cubic AgCo<sub>2</sub>Nb (space group Pm-3m) by rMS-RPBEl => DOS near E<sub>F</sub> (about ±0.4 eV) 0.757 states/eV per atom, energy relative to the ordered Fm-3m structure -0.065 meV atom⁻¹
tetragonal molybdenum diselenide (space group P4<sub>2</sub>/mnm) by HSE12 => calculated E<sub>gap</sub> 0.00 eV; vs measured: MoSe2 (P63/mmc): band gap 1.09 eV (indirect, bulk)